DFT results

LuPt2Te6 in P-3m1, element: Te
functional: r²SCAN
mean screening shift of the Te 3d5/2 core level: 0.26 eV